Simulation summary

Calculations on a single Cr atom adsorbed at an A-type, square-microfaceted step of Ni(111) with r²SCAN+rVV10 (remark: this method missed its lab check on barriers) yield an upper-terrace diffusion barrier (hopping) of 0.049 eV, a step-edge diffusion barrier (hopping along the step's foot) of 0.240 eV, a barrier for adatom descent by rolling over the step edge, from the upper-edge site of 0.540 eV, a saddle-point energy for hopping down the step relative to the terrace-diffusion saddle point of 0.566 eV, an Eex for descent of the step (from the upper edge) of 0.740 eV and an additional step-edge barrier for exchange descent, taken as descent saddle energy minus terrace saddle energy of 0.766 eV.
Calculations on one Ru adatom at the triangular-microfaceted B step of the Au(111) surface with DFT-PBEsol (remark: the same calculation in r2SCAN+rVV10 missed its lab check on barriers; the adatom is metastable, as it's lower once it enters or rearranges the surface) yield an upper-terrace diffusion barrier (hopping) of 0.114 eV, a step-edge diffusion barrier (hopping along the step's foot) of 0.638 eV, a barrier for adatom descent by rolling over the step edge, from the upper-edge site of 0.582 eV, a saddle-point energy for hopping down the step relative to the terrace-diffusion saddle point of 0.362 eV, an Eex for descent of the step (from the upper edge) of 0.030 eV and an additional step-edge barrier for exchange descent, taken as descent saddle energy minus terrace saddle energy of -0.191 eV.
Calculations on a single Cu atom adsorbed at an A-type, square-microfaceted step of Hf(0001) with r²SCAN+rVV10 (remark: this method missed its lab check on barriers; the slab's magnetism may be an artefact) yield an upper-terrace diffusion barrier (hopping) of 0.135 eV, a step-edge diffusion barrier (hopping along the step's foot) of 0.452 eV, a barrier for adatom descent by rolling over the step edge, from the upper-edge site of 0.721 eV, a saddle-point energy for hopping down the step relative to the terrace-diffusion saddle point of 0.639 eV, an Eex for descent of the step (from the upper edge) of 0.899 eV and an additional step-edge barrier for exchange descent, taken as descent saddle energy minus terrace saddle energy of 0.816 eV.
Calculations on a single W atom adsorbed at an A-type, square-microfaceted step of Zr(0001) with DFT-PBEsol (remark: the same calculation in r2SCAN+rVV10 missed its lab check on barriers; the adatom is metastable, as it's lower once it enters or rearranges the surface; it may sink or react before it hops; a lower route may have been missed) yield an upper-terrace diffusion barrier (hopping) of 0.399 eV.